DFT results

DFT-r2SCAN run on monoclinic In3GaAl4N8 (Cm) finished: cell length a = 22.12 Å, b = 3.261 Å, c-axis lattice parameter = 5.680 Å